tetragonal SrSi2
functional: r2SCAN+D3(BJ)
density of states within about 0.2 eV of the Fermi energy: 0.266 states/eV per atom

Sr2RuS4 in I4/mmm
functional: SCAN+rVV10
density of states within about 0.2 eV of the Fermi energy: 0.627 states/eV per atom